DFT results

cubic ordered Cd0.125Zn0.875Se (F-43m, #216); r2SCAN; compression modulus: 63 GPa
tetragonal YAu2Si2 (P4/nmm, #129); r2SCAN; ΔE_f: -0.54 eV per atom